Computed values

Crystal; Symmetry; System; Method; Remark; Result
Ag₂Cu₂Ni₃; I4mm; -; r2SCAN; -; calculated band gap 0.0 eV
La₂MgO₆Ti; R3̄; -; r2SCAN; -; "density 6.105 g/cm³; mean distance to the nearest neighbour 2.056 Å; lattice constant a 5.589 Å; lattice constant c 13.45 Å; mean distance from the Ti site to its 6 nearest neighbours 1.958 Å"
Cd3Zn5S6Te2; P3m1; -; LDA; doubtful: it includes the strain energy of another functional's geometry; energy of formation -0.6 eV per atom
Mo₄Se₁₀Zr; P3̄m1; -; r²SCAN-L; -; calculated band gap 0.0 eV
COTe; R3m; ε = +2% along [112̄0], all other strain components zero; TASK; doubtful; hole mass (harmonic mean over directions) 2.206 m_e
AuCaCr₄; P2₁/m; -; PBE; -; net moment 0.0 μB per atom
Ta₂Ti; P6₃/mmc; -; r2SCAN; -; "density 12.17 g/cm³; mean distance to the nearest neighbour 2.816 Å; lattice constant a 5.448 Å; lattice constant c 8.704 Å; mean distance from the Ta site to its first shell of neighbours 2.906 Å"
S₅TeW₂Zr; P3m1; -; optB88-vdW; -; energy of formation -1.0 eV per atom